Calculated properties

A substitutional Al impurity at the Ga site (site 3 of 5) in Ga5In3N8 (P3m1, trigonal) (1 in 15) was studied in DFT (r2SCAN), where its substitution energy equals -1.89 eV.
A substitutional N impurity at the S site (next to 3 Ta) in MoTaS2Se2 (P3m1, trigonal) (1 in 8) was studied in optB88-vdW, where its substitution energy equals 0.87 eV.